DFT results

When the $\mathrm{Ta_{Hf}}$–$\mathrm{Sr_{Hf}}$ center in monoclinic hafnia (P2$_{1}$/c) (ground-state structure at each charge state q) is calculated with DD-r²SCAN (remark: not checked against measurements), the lowest principal value of the elastic dipole (positive if it expands the crystal) (charge -1, Fermi level at the valence band top) is 8.1 eV, the middle principal value of the elastic dipole (positive if it expands the crystal) (charge -1, Fermi level at the valence band top) is 13.3 eV and the highest principal value of the elastic dipole (positive if it expands the crystal) (charge -1, Fermi level at the valence band top) is 19.7 eV. We ran HSE on C on Al's site next to Ca on Al's site in α-Al2O3 (R-3c) (in its lowest form at each charge) (remark: not checked against measurements) and found that its lowest principal value of the elastic dipole (positive if it expands the crystal) (charge -2, Fermi level at the valence band top) is 9.1 eV, its middle principal value of the elastic dipole (positive if it expands the crystal) (charge -2, Fermi level at the valence band top) is 29.1 eV and its highest principal value of the elastic dipole (positive if it expands the crystal) (charge -2, Fermi level at the valence band top) is 46.5 eV. When Be on Ga's site next to Cl on O's site in beta-Ga2O3 (C2/m) (in its lowest form at each charge) is calculated with r²SCAN (remark: the supercell may bias an open shell's anisotropy; not checked against measurements), the lowest principal value of the elastic dipole (positive if it expands the crystal) (charge +1, Fermi level at the valence band top) is 1.1 eV, the middle principal value of the elastic dipole (positive if it expands the crystal) (charge +1, Fermi level at the valence band top) is 1.8 eV and the highest principal value of the elastic dipole (positive if it expands the crystal) (charge +1, Fermi level at the valence band top) is 7.1 eV. We ran DD-r²SCAN on the $\mathrm{Ti_{Zr}}$–$\mathrm{C_{O}}$ center in baddeleyite (zirconium dioxide) (ground-state structure at each charge state q) (remark: not checked against measurements) and found that its lowest principal value of the elastic dipole (positive if it expands the crystal) (charge +4, Fermi level at the valence band top) is -1.4 eV, its middle principal value of the elastic dipole (positive if it expands the crystal) (charge +4, Fermi level at the valence band top) is 15.3 eV and its highest principal value of the elastic dipole (positive if it expands the crystal) (charge +4, Fermi level at the valence band top) is 19.1 eV. When the $\mathrm{H_{i}}$–$\mathrm{Mg_{Al}}$ center in rhombohedral LAO (R$\bar{3}$c) (ground-state structure at each charge state q) is calculated with DD-r²SCAN (remark: rough, as the host's stress is far from linear; not checked against measurements), the lowest principal value of the elastic dipole (positive if it expands the crystal) (charge -2, Fermi level at the valence band top) is 8.2 eV, the middle principal value of the elastic dipole (positive if it expands the crystal) (charge -2, Fermi level at the valence band top) is 20.5 eV and the highest principal value of the elastic dipole (positive if it expands the crystal) (charge -2, Fermi level at the valence band top) is 30.1 eV. When In on Si's site next to In on Si's site in diamond cubic Si (Fd-3m) (in its lowest form at each charge) is calculated with r²SCAN, the lowest principal value of the elastic dipole (positive if it expands the crystal) (charge 0) is 3.1 eV, the middle principal value of the elastic dipole (positive if it expands the crystal) (charge 0) is 19.0 eV and the highest principal value of the elastic dipole (positive if it expands the crystal) (charge 0) is 19.0 eV.